Formula	Symmetry	System	Theory	Remark	Average inverse relaxation time for phonon-defect scattering at 0.5 THz (mass term only) [ns⁻¹]	Average inverse relaxation time for phonon-defect scattering at 1 THz (mass term only) [ns⁻¹]	Average inverse relaxation time for phonon-defect scattering at 1.5 THz (mass term only) [ns⁻¹]	Average inverse relaxation time for phonon-defect scattering at 2 THz (mass term only) [ns⁻¹]	Average inverse relaxation time for phonon-defect scattering at 3 THz (mass term only) [ns⁻¹]	Average inverse relaxation time for phonon-defect scattering at 4 THz (mass term only) [ns⁻¹]
indium gallium zinc oxide (ZnInGaO₄)	R3m	Mg dopant on an In site, ordered approximant, net defect charge +1 e, 1×10²⁶ defects/m³, e-ph scattering omitted	r²SCAN + T-matrix and Boltzmann transport	this method missed its lab check on dopants that give free carriers; the real, disordered material conducts heat much less well	0.0093	0.13	0.67	1.5	12	26
gallium arsenide (GaAs)	-	O dopant on an As site, uncharged, unpaired electrons: 1, O shifted off its ideal site, 1E20 defects per cm³	HSE06 (partly with r²SCAN force constants) + T-matrix and Boltzmann transport	the same calculation in r2SCAN missed its lab check; leaves out scattering by the defect's spin or reorientation	0.0072	0.12	0.70	3.6	20	6.6